{"compound": "As₂SrZn", "space_group": "Pnma, No. 62", "method": "r²SCAN", "energy of formation [eV per atom]": -0.83}